a learned potential gives amorphous As54S46 a density of 3.334 g/cm³, a number density of 36.37 atoms/nm³ and a mean coordination of 2.543.

r2SCAN gives amorphous iron-nickel-boron (81 at.% Fe, 6 at.% Ni and 13 at.% B) (remark: a learned potential made the glass) a density of 7.548 g/cm³, a mean coordination of 12.5, a mean bond length of 2.516 Å and a formation energy of 0.0581 eV/atom.